TiN(111):F (one F in each N site of the next layer to grow), (dimethylamino)trimethylsilane adsorbed, 0.93 nm² supercell; rev-vdW-DF2//r2SCAN+rVV10 (remark: not checked against measurements); molecular adsorption energy (negative if bound): -0.42 eV
alpha-Al2O3 (R-3c), P on Al's site; DFT (r2SCAN); unpaired electrons (charge +2): 0.0; unpaired electrons (charge 0): 0.0; unpaired electrons (charge -1): 1; unpaired electrons (charge -2): 0.0; unpaired electrons (charge -4): 0.0; local moment on the P atom (charge -1, in its PAW sphere): 0.39 μB
gas-phase dissociative ionization e⁻ + AlMe(OtBu) → AlMe + OtBu⁺ (rearranged) + 2 e⁻; r2SCAN-D4//ωB97X-D3(BJ) (remark: not checked against measurements); thermochemical threshold energy at 0 K: 9.51 eV
a-Ta2O5 slab with 4.7 surface OH per nm², reaction [C5H7O2]* + Ru(tmm)(CO)3 → [C5H7O2]Ru(tmm)(CO)2* + CO (Ru(tmm)(CO)3 = tricarbonyl(trimethylenemethane)ruthenium) at a full inhibitor layer of acetylacetone (enol) (bound by Hacac + OH* → C5H7O2* + H2O; 3.1 per nm²), less one molecule per cell,, 1.27 nm² supercell; r2SCAN+rVV10 (remark: not checked against measurements; one patch of a glass that a learned potential made; the slab has a lower form); transition-state energy (relative to the separated reactants): 0.95 eV; activation barrier (from the adsorbed state): 1.82 eV; reaction energy (from the separated reactants to the adsorbed products): 0.44 eV; reaction energy (from the separated reactants to the separated products): 0.69 eV
gaseous SnCl2I, name: dichloroiodotin; ωB97M-V//ωB97X-D3(BJ); I 5p share of the extra electron's orbital in the relaxed anion: 29 %; Sn 5s share of the extra electron's orbital in the relaxed anion: 26 %; Cl 3p share of the extra electron's orbital in the relaxed anion: 22 %; Sn 5p share of the extra electron's orbital in the relaxed anion: 21 %; root-mean-square radius of the extra electron's orbital in the relaxed anion: 2.4 Å
gaseous AlMe(AsH3), name: (arsine)(methyl)aluminium; ωB97X-D3(BJ); Al-C distance: 2.014 Å; Al-As distance: 3.132 Å; As-Al-C angle: 77 degrees
the second transition state in the aqueous cleavage of the Ge-Si bond of GeH2(SiH3)-SiH3 (a cluster model of SiGe) by F⁻ with NH4⁺, 3 further explicit waters, etchant at 1 mol/L, its parts already together, direct path with no adduct; at this point: H transfer; ωB97M-V/SMD//B3LYP-D4; intrinsic atomic orbital charge on the central Ge: 0.65 e; intrinsic atomic orbital charge on the leaving Si: -0.07 e
amorphous multicomponent oxide with In, Ga and Zn cations in a mole ratio of 1:3:2, Ga atom (bonded to 4 O; 3.95 Å from the defect) at an O vacancy holding one H (charge -1; as H on metal; the missing O was bonded to 1 In, 1 Ga and 1 Zn; nearest metals Zn at 1.8 Å, In at 2.3 Å, Ga at 2.8 Å, Zn at 3.2 Å and Ga at 3.5 Å); HSE06 on r2SCAN geometries (remark: such values missed their lab check; a learned potential made the glass; metals trap two of the electrons, and in HSE06 such forms are almost never as stable as charge +1; includes a lasting rearrangement of the glass); quadrupole coupling C_Q of ⁷¹Ga: 16.8 MHz
amorphous SiOCN with 11% H (modelled as Si40O40N18C10H14), reaction Si-N + H2O → Si-OH + H-N of one molecule with one Si-N bond, at one 1.75 Å bond picked for a low product, with the attacked Si bonded to 2 O and 2 N, and the leaving N to 3 Si at angles of 125° and 126° to the bond; PBE0-D3(BJ) on r2SCAN+rVV10 geometries (remark: not checked against measurements; the glass is a bond-switching model); energy of the molecule beside the bond before it reacts (relative to the free gas and the empty glass): -0.64 eV
the gas-phase reaction Si(OCH3)3(CH2CH2CH3) + Si(OH)3(Si(OH)3) → Si(OCH3)2(Si(OH)3)(CH2CH2CH3) + Si(OH)3(OCH3), second reactant: a molecular model of an oxygen vacancy, which is an Si-Si bond; surface modeled: silica; PW6B95-D3(BJ)//ωB97X-D3(BJ) (remark: not checked against measurements); reaction enthalpy at 298 K: -1.6 kJ/mol
amorphous Ga-Zn oxide (Ga:Zn = 1:5), O atom (bonded to 3 Zn; 3.45 Å from the defect) at an O vacancy (charge 0; the missing O was bonded to 4 Zn; nearest metals Zn at 1.5 Å, Zn at 1.6 Å, Zn at 2.3 Å, Zn at 2.4 Å and Zn at 3.6 Å); DFT (r2SCAN) (remark: not checked against measurements; a learned potential made the glass; with the core hole its sign may differ); initial-state O 1s binding-energy shift (relative to its element's mean in the defect-free film): -1.06 eV; initial-state O 1s binding-energy shift (relative to the same atom without the defect): -0.12 eV
AlN(0001), with NH2 on three in four of the top Al atoms and NH3 on the rest, carrying the product of Mo(CO)6 → Mo(CO)5* + CO, reaction Mo(CO)5* + H2 → Mo(CO)4(H2)* + CO, 1.00 nm² supercell, gas pressure 10 Pa; transition-state theory on r2SCAN+rVV10 (remark: not checked against measurements; a lower path may exist; the ligand could probably leave far faster unaided; the polar slab has an unscreened field; the saddle may be that of another motion); log10 of the prefactor of the reaction from the adsorbed state in s⁻¹ (250 °C): 14.3; log10 of the rate constant of the reaction from the adsorbed state in s⁻¹ (250 °C): 0.3
amorphous ternary oxide containing indium and zinc in a mole ratio of 1 to 1, O atom (bonded to 4 In; 3.08 Å from the defect) at interstitial H (charge -1; as H on metal; nearest metals In at 2.0 Å, In at 2.0 Å, Zn at 2.8 Å, In at 2.9 Å and In at 3.8 Å); HSE06 on r2SCAN geometries (remark: such values missed their lab check; a learned potential made the glass; usually not the lowest form at this charge); quadrupole coupling C_Q of ¹⁷O: 1.15 MHz
hydroxylated m-HfO2(-111) with terminal and bridging OH coverages of 2.3 and 2.3 nm⁻², surface Hf atom (bonded to 6 O, and to F of the adsorbate; 2.0 Å below the adsorbate-free surface's top heavy atom) beside reacted HF (split into F (on Hf) and H (on O)), θ = 0.76 nm⁻²; r2SCAN ΔSCF on r2SCAN+rVV10 geometries (remark: its lab check passed, but had no case like this; its calibration, in a metal, may not carry over; other products may be lower; less sure for a transition metal in a compound); core-level Hf 4f7/2 binding energy (from the vacuum level of the adsorbate-free surface, calibrated to one measured line): 21.47 eV
V_O in amorphous In-Zn-O (In:Zn = 1:3 at. ratio), model 6 (153 atoms/cell); HISS + transition-state theory with r2SCAN prefactors (remark: a learned potential made the glass; not checked against measurements; corrected for the glass's own relaxation); activation energy of the defect's diffusivity (charge +2, 100 to 400 °C): 1.54 eV; log10 of the diffusivity's Arrhenius prefactor in cm²/s (charge +2, 100 to 400 °C): 0.1
LiNbO3 (R3c, rhombohedral), LiNbO3-type phase, uniaxially strained normal to (10-10), no Poisson relaxation; DFT (PBEsol) (remark: not checked against measurements; the functionals may not fail in the same way); ideal strength in uniaxial strain (first peak of the true stress): 9.61 GPa; engineering tensile strain at the peak stress: 8.1 %